1. trigonal Te (P3121), interstitial B: r²SCAN+rVV10 with HSE06 band edges (remark: an unsure finite-size correction; a lower state may be missing; a charge may not be stable; this method missed its lab check on levels) ZPL for capture of a valence-band hole (initial charge state 0) 0.34 eV, lattice relaxation energy for hole capture by the 0 charge state 0.09 eV, 300 K emission peak width (FWHM) for capture of a VBM hole by the 0 charge state 0.16 eV
2. CuAu-I GaAlAs2, C_Al defect, alloy with an ordered atomic arrangement: r²SCAN with HSE06 band edges (remark: this method missed its lab check on levels) ZPL for capture of a valence-band hole (initial charge state 0) 1.23 eV, lattice relaxation energy for hole capture by the 0 charge state 0.14 eV, mean phonon energy ħω for hole capture at q = 0 29 meV, lower-bound estimate of the Huang–Rhys parameter S for hole trapping in charge state 0 4.9, classical activation barrier to radiationless hole capture at a centre of charge 0 2.10 eV, 300 K emission peak width (FWHM) for capture of a VBM hole by the 0 charge state 0.21 eV
3. h-BN, Ni_B defect: DD-RSH-CAM (remark: this method missed its lab check on levels) no-phonon line energy for electron trapping by the defect in charge state 0 3.88 eV, E_rel (e⁻ capture at q = 0) 0.55 eV, mean phonon energy ħω for electron capture at q = 0 124 meV, classical barrier for nonradiative electron capture in the 0 charge state 5.03 eV, photoluminescence peak energy for radiative recombination of a conduction-band electron with the defect in charge state 0 3.33 eV, FWHM at 300 K of the luminescence from electron capture by a centre of charge 0 0.62 eV
4. GaAl7N8 (Cm), La_Al defect, alloy with ordered site occupancy, 2a crystallographic site with 4 adjacent nitrogen atoms, 1.90 Å away on average: DD-RSH-CAM no-phonon line energy for electron trapping by the defect in charge state +1 4.79 eV, E_rel (e⁻ capture at q = +1) 0.79 eV, mean phonon energy ħω for electron capture at q = +1 69 meV, lower-bound Huang-Rhys factor for capture of an electron by the defect with charge +1 11.4, classical barrier for nonradiative electron capture in the +1 charge state 5.09 eV, photoluminescence peak energy for radiative recombination of a conduction-band electron with the defect in charge state +1 4.01 eV
5. Si2CN4 (Aea2), In_Si defect: DD-RSH-CAM (remark: a lower state may be missing; this method missed its lab check on levels) no-phonon line energy for electron trapping by the defect in charge state 0 5.81 eV, E_rel (e⁻ capture at q = 0) 1.19 eV, mean phonon energy ħω for electron capture at q = 0 100 meV, lower-bound Huang-Rhys factor for capture of an electron by the defect with charge 0 12.0, classical barrier for nonradiative electron capture in the 0 charge state 4.47 eV, photoluminescence peak energy for radiative recombination of a conduction-band electron with the defect in charge state 0 4.62 eV
6. zincblende AlP (F-43m), Cr_Al defect: hybrid DFT (HSE06) (remark: this method missed its lab check on levels) ZPL for capture of a valence-band hole (initial charge state -1) 1.39 eV, lattice relaxation energy for hole capture by the -1 charge state 0.22 eV, mean phonon energy ħω for hole capture at q = -1 43 meV, lower-bound estimate of the Huang–Rhys parameter S for hole trapping in charge state -1 5.2, classical activation barrier to radiationless hole capture at a centre of charge -1 1.52 eV, peak emission energy Eem for hole capture at charge -1 (if radiative) 1.17 eV
7. 4H-SiC, Ta_i defect: r²SCAN with HSE06 band edges (remark: a lower state may be missing) ZPL for capture of a valence-band hole (initial charge state +1) 1.75 eV, lattice relaxation energy for hole capture by the +1 charge state 0.33 eV, mean phonon energy ħω for hole capture at q = +1 90 meV, lower-bound estimate of the Huang–Rhys parameter S for hole trapping in charge state +1 3.6, classical activation barrier to radiationless hole capture at a centre of charge +1 1.55 eV, 300 K emission peak width (FWHM) for capture of a VBM hole by the +1 charge state 0.42 eV
8. cubic BAs, P_B defect: DD-RSH-CAM ZPL for capture of a valence-band hole (initial charge state +1) 0.90 eV
9. anatase (TiO2), P_i defect: DD-RSH-CAM (remark: a lower state may be missing; an unsure finite-size correction; this method missed its lab check on levels) ZPL for capture of a valence-band hole (initial charge state +4) 3.97 eV, lattice relaxation energy for hole capture by the +4 charge state 1.25 eV, mean phonon energy ħω for hole capture at q = +4 85 meV, lower-bound estimate of the Huang–Rhys parameter S for hole trapping in charge state +4 14.8, classical activation barrier to radiationless hole capture at a centre of charge +4 1.47 eV, peak emission energy Eem for hole capture at charge +4 (if radiative) 2.72 eV
10. α-Ga2O3 (R-3c), Ni on Ga's site: hybrid DFT (HSE06) (remark: this method missed its lab check on levels) no-phonon line energy for electron trapping by the defect in charge state 0 2.87 eV, E_rel (e⁻ capture at q = 0) 1.21 eV, mean phonon energy ħω for electron capture at q = 0 74 meV, lower-bound Huang-Rhys factor for capture of an electron by the defect with charge 0 16.3, classical barrier for nonradiative electron capture in the 0 charge state 0.57 eV, photoluminescence peak energy for radiative recombination of a conduction-band electron with the defect in charge state 0 1.66 eV
11. α-Al2O3 (R-3c), vanadium (V, which isn't a vacancy) on Al's site: r²SCAN with HSE06 band edges (remark: this method missed its lab check on levels) no-phonon line energy for electron trapping by the defect in charge state +1 5.05 eV, E_rel (e⁻ capture at q = +1) 1.14 eV, mean phonon energy ħω for electron capture at q = +1 95 meV, lower-bound Huang-Rhys factor for capture of an electron by the defect with charge +1 12.0, classical barrier for nonradiative electron capture in the +1 charge state 3.36 eV, FWHM at 300 K of the luminescence from electron capture by a centre of charge +1 0.79 eV
12. alpha-Si3N4 (P31c), Re on Si's site, on the 6c site with 4 N neighbours at a mean 1.74 Å: DD-RSH-CAM no-phonon line energy for electron trapping by the defect in charge state +1 4.25 eV, E_rel (e⁻ capture at q = +1) 0.66 eV, mean phonon energy ħω for electron capture at q = +1 107 meV, lower-bound Huang-Rhys factor for capture of an electron by the defect with charge +1 6.1, classical barrier for nonradiative electron capture in the +1 charge state 4.88 eV, photoluminescence peak energy for radiative recombination of a conduction-band electron with the defect in charge state +1 3.59 eV
13. rutile SnO2, Rh_Sn defect: hybrid DFT (HSE06) no-phonon line energy for electron trapping by the defect in charge state +1 1.89 eV, E_rel (e⁻ capture at q = +1) 0.63 eV, mean phonon energy ħω for electron capture at q = +1 79 meV, lower-bound Huang-Rhys factor for capture of an electron by the defect with charge +1 8.0, classical barrier for nonradiative electron capture in the +1 charge state 0.63 eV, photoluminescence peak energy for radiative recombination of a conduction-band electron with the defect in charge state +1 1.26 eV
14. 2H-WSe2 (P63/mmc), interstitial Mn: hybrid DFT (HSE06) (remark: a lower state may be missing; this method missed its lab check on levels) ZPL for capture of a valence-band hole (initial charge state +1) 1.01 eV, lattice relaxation energy for hole capture by the +1 charge state 0.02 eV, peak emission energy Eem for hole capture at charge +1 (if radiative) 1.00 eV, 300 K emission peak width (FWHM) for capture of a VBM hole by the +1 charge state 0.07 eV
15. Cu2O (Pn-3m), Pt_Cu defect: hybrid DFT (HSE06) ZPL for capture of a valence-band hole (initial charge state -1) 1.16 eV, lattice relaxation energy for hole capture by the -1 charge state 0.07 eV, peak emission energy Eem for hole capture at charge -1 (if radiative) 1.09 eV, 300 K emission peak width (FWHM) for capture of a VBM hole by the -1 charge state 0.15 eV
16. molybdenite (MoS2) (P63/mmc), Ge_S defect: r²SCAN+rVV10 with HSE06 band edges ZPL for capture of a valence-band hole (initial charge state -2) 1.00 eV, lattice relaxation energy for hole capture by the -2 charge state 0.10 eV, mean phonon energy ħω for hole capture at q = -2 25 meV, lower-bound estimate of the Huang–Rhys parameter S for hole trapping in charge state -2 4.0, classical activation barrier to radiationless hole capture at a centre of charge -2 2.03 eV, 300 K emission peak width (FWHM) for capture of a VBM hole by the -2 charge state 0.18 eV
17. Y3Al5O12 garnet, Si_Y defect: r²SCAN with HSE06 band edges (remark: a charge may not be stable; this method missed its lab check on levels) ZPL for capture of a valence-band hole (initial charge state 0) 4.56 eV, lattice relaxation energy for hole capture by the 0 charge state 2.22 eV, mean phonon energy ħω for hole capture at q = 0 43 meV, lower-bound estimate of the Huang–Rhys parameter S for hole trapping in charge state 0 51.5, classical activation barrier to radiationless hole capture at a centre of charge 0 0.62 eV, 300 K emission peak width (FWHM) for capture of a VBM hole by the 0 charge state 0.88 eV
18. GeSi3 (P-4m2), Se_Ge defect, alloy with an ordered atomic arrangement: hybrid DFT (HSE06) (remark: a less sure level; a charge may not be stable; this method missed its lab check on levels) no-phonon line energy for electron trapping by the defect in charge state +2 0.51 eV, E_rel (e⁻ capture at q = +2) 0.05 eV, photoluminescence peak energy for radiative recombination of a conduction-band electron with the defect in charge state +2 0.47 eV, FWHM at 300 K of the luminescence from electron capture by a centre of charge +2 0.11 eV
19. tetragonal BaTiO3, Co_Ba defect: DD-RSH-CAM (remark: the perfect host is probably unstable at 0 K; this method missed its lab check on levels) no-phonon line energy for electron trapping by the defect in charge state +1 2.87 eV, E_rel (e⁻ capture at q = +1) 1.22 eV, mean phonon energy ħω for electron capture at q = +1 71 meV, lower-bound Huang-Rhys factor for capture of an electron by the defect with charge +1 17.2, classical barrier for nonradiative electron capture in the +1 charge state 0.55 eV, photoluminescence peak energy for radiative recombination of a conduction-band electron with the defect in charge state +1 1.64 eV
20. rutile MgF2, S_F defect: r²SCAN with HSE06 band edges (remark: this method missed its lab check on levels) ZPL for capture of a valence-band hole (initial charge state -1) 5.71 eV, lattice relaxation energy for hole capture by the -1 charge state 2.04 eV, mean phonon energy ħω for hole capture at q = -1 47 meV, lower-bound estimate of the Huang–Rhys parameter S for hole trapping in charge state -1 44.0, classical activation barrier to radiationless hole capture at a centre of charge -1 1.64 eV, 300 K emission peak width (FWHM) for capture of a VBM hole by the -1 charge state 0.86 eV
21. HfZrO4 (P21), Cu_Zr defect, alloy with an ordered atomic arrangement: hybrid DFT (HSE06) (remark: this method missed its lab check on levels) ZPL for capture of a valence-band hole (initial charge state -3) 4.02 eV, lattice relaxation energy for hole capture by the -3 charge state 1.68 eV, mean phonon energy ħω for hole capture at q = -3 48 meV, lower-bound estimate of the Huang–Rhys parameter S for hole trapping in charge state -3 34.7, classical activation barrier to radiationless hole capture at a centre of charge -3 0.81 eV, peak emission energy Eem for hole capture at charge -3 (if radiative) 2.34 eV
22. ZrO2 (Pca21), W_Zr defect: hybrid DFT (HSE06) ZPL for capture of a valence-band hole (initial charge state +1) 3.13 eV, lattice relaxation energy for hole capture by the +1 charge state 0.96 eV, mean phonon energy ħω for hole capture at q = +1 76 meV, lower-bound estimate of the Huang–Rhys parameter S for hole trapping in charge state +1 12.6, classical activation barrier to radiationless hole capture at a centre of charge +1 1.22 eV, peak emission energy Eem for hole capture at charge +1 (if radiative) 2.17 eV
23. zinc-blende ZnSe (F-43m), Ge on Zn's site: r²SCAN with HSE06 band edges ZPL for capture of a valence-band hole (initial charge state 0) 1.27 eV, lattice relaxation energy for hole capture by the 0 charge state 0.40 eV, mean phonon energy ħω for hole capture at q = 0 21 meV, lower-bound estimate of the Huang–Rhys parameter S for hole trapping in charge state 0 18.7, classical activation barrier to radiationless hole capture at a centre of charge 0 0.48 eV, 300 K emission peak width (FWHM) for capture of a VBM hole by the 0 charge state 0.35 eV
24. zincblende GeSi, O_Ge defect: hybrid DFT (HSE06) (remark: a less sure level) ZPL for capture of a valence-band hole (initial charge state -1) 0.57 eV, lattice relaxation energy for hole capture by the -1 charge state 0.20 eV, mean phonon energy ħω for hole capture at q = -1 29 meV, lower-bound estimate of the Huang–Rhys parameter S for hole trapping in charge state -1 6.9, classical activation barrier to radiationless hole capture at a centre of charge -1 0.17 eV, peak emission energy Eem for hole capture at charge -1 (if radiative) 0.37 eV
25. cubic SrTiO3 (Pm-3m), interstitial Cl: r²SCAN with HSE06 band edges (remark: a lower state may be missing; the guest may have taken a host atom's site) no-phonon line energy for electron trapping by the defect in charge state 0 1.76 eV, E_rel (e⁻ capture at q = 0) 1.50 eV, mean phonon energy ħω for electron capture at q = 0 74 meV, lower-bound Huang-Rhys factor for capture of an electron by the defect with charge 0 20.2, classical barrier for nonradiative electron capture in the 0 charge state 0.01 eV
26. wurtzite AlN (P63mc), O_i defect: hybrid DFT (HSE06) (remark: a lower state may be missing; this method missed its lab check on levels) no-phonon line energy for electron trapping by the defect in charge state +1 4.50 eV, E_rel (e⁻ capture at q = +1) 1.33 eV, mean phonon energy ħω for electron capture at q = +1 83 meV, lower-bound Huang-Rhys factor for capture of an electron by the defect with charge +1 16.1, classical barrier for nonradiative electron capture in the +1 charge state 1.89 eV, photoluminescence peak energy for radiative recombination of a conduction-band electron with the defect in charge state +1 3.17 eV
27. B-Nb2O5 (C2/c), H_i defect: DD-RSH-CAM (remark: a lower state may be missing; not checked against measurements) ZPL for capture of a valence-band hole (initial charge state 0) 4.12 eV, lattice relaxation energy for hole capture by the 0 charge state 0.89 eV, mean phonon energy ħω for hole capture at q = 0 94 meV, lower-bound estimate of the Huang–Rhys parameter S for hole trapping in charge state 0 9.5, classical activation barrier to radiationless hole capture at a centre of charge 0 2.93 eV, peak emission energy Eem for hole capture at charge 0 (if radiative) 3.23 eV
28. cubic GaP, Mo_i defect: hybrid DFT (HSE06) (remark: a lower state may be missing; this method missed its lab check on levels) no-phonon line energy for electron trapping by the defect in charge state +1 1.25 eV, E_rel (e⁻ capture at q = +1) 0.16 eV, mean phonon energy ħω for electron capture at q = +1 29 meV, lower-bound Huang-Rhys factor for capture of an electron by the defect with charge +1 5.6, classical barrier for nonradiative electron capture in the +1 charge state 1.80 eV, photoluminescence peak energy for radiative recombination of a conduction-band electron with the defect in charge state +1 1.09 eV
29. wurtzite ZnO, Ir_Zn defect: r²SCAN with HSE06 band edges ZPL for capture of a valence-band hole (initial charge state +1) 1.75 eV, lattice relaxation energy for hole capture by the +1 charge state 1.31 eV, mean phonon energy ħω for hole capture at q = +1 38 meV, lower-bound estimate of the Huang–Rhys parameter S for hole trapping in charge state +1 34.6, classical activation barrier to radiationless hole capture at a centre of charge +1 0.04 eV
30. monoclinic HfO2 (P21/c), interstitial Na: hybrid DFT (HSE06) (remark: a lower state may be missing; the carriers may be the host's own; this method missed its lab check on levels) ZPL for capture of a valence-band hole (initial charge state 0) 5.42 eV, lattice relaxation energy for hole capture by the 0 charge state 0.94 eV, mean phonon energy ħω for hole capture at q = 0 65 meV, lower-bound estimate of the Huang–Rhys parameter S for hole trapping in charge state 0 14.5, classical activation barrier to radiationless hole capture at a centre of charge 0 5.34 eV, peak emission energy Eem for hole capture at charge 0 (if radiative) 4.48 eV
31. tetragonal GeO2, C_Ge defect: r²SCAN with HSE06 band edges + a polaron self-interaction correction no-phonon line energy for electron trapping by the defect in charge state +1 2.59 eV, E_rel (e⁻ capture at q = +1) 0.99 eV, mean phonon energy ħω for electron capture at q = +1 78 meV, lower-bound Huang-Rhys factor for capture of an electron by the defect with charge +1 12.8, classical barrier for nonradiative electron capture in the +1 charge state 0.65 eV, FWHM at 300 K of the luminescence from electron capture by a centre of charge +1 0.69 eV
32. YAl3N4 (Cm), Si_N defect, alloy with ordered site occupancy, 2a crystallographic site with 4 adjacent aluminum atoms, 2.02 Å away on average: DD-RSH-CAM (remark: a lower state may be missing; this method missed its lab check on levels) ZPL for capture of a valence-band hole (initial charge state -1) 2.48 eV, lattice relaxation energy for hole capture by the -1 charge state 0.61 eV, mean phonon energy ħω for hole capture at q = -1 68 meV, lower-bound estimate of the Huang–Rhys parameter S for hole trapping in charge state -1 8.9, classical activation barrier to radiationless hole capture at a centre of charge -1 1.43 eV, peak emission energy Eem for hole capture at charge -1 (if radiative) 1.87 eV